Computed values

| Crystal | Symmetry | Theory | Result |
|---|---|---|---|
| monoclinic C₆CaMg₃ | #6 | HSE06 | shear modulus (Hill average) 33.69 GPa; Young's modulus (Hill average) 89.29 GPa; energy of mixing from Mg2C3 and Ca2C3 in the Pnnm structure 23.98 meV/atom; Poisson's ratio (Hill average) 0.325; longitudinal speed of sound in a polycrystal 7.598 km/s; transverse speed of sound in a polycrystal 3.868 km/s |
| monoclinic Ba₂GeO₄ | #11 | MACE-MPA-0 (machine-learned potential) | shear modulus (Hill average) 15.16 GPa; Young's modulus (Hill average) 40.64 GPa; highest zone-centre vibration of the computed cell 678.0 cm⁻¹; Poisson's ratio (Hill average) 0.341; longitudinal speed of sound in a polycrystal 3.495 km/s; transverse speed of sound in a polycrystal 1.719 km/s |
| tetragonal CaInMg | #129 | MACE-MPA-0 (machine-learned potential) | shear modulus (Hill average) 15.35 GPa; Young's modulus (Hill average) 39.79 GPa; elastic constant C11 40.51 GPa; elastic constant C12 29.35 GPa; elastic constant C13 24.51 GPa; elastic constant C33 56.96 GPa |
| monoclinic ordered Zn₀.₂₅Cd₀.₂₅Hg₀.₅S₀.₇₅Se₀.₂₅ | #6 | SevenNet-l3i5 (machine-learned potential) | shear modulus (Hill average) 15.89 GPa; Young's modulus (Hill average) 43.23 GPa; highest zone-centre vibration of the computed cell 273.1 cm⁻¹; energy of mixing from Cd2Hg2S3Se and Zn2Hg2S3Se in the Pm structure 3.148 meV/atom; Poisson's ratio (Hill average) 0.360; longitudinal speed of sound in a polycrystal 3.466 km/s |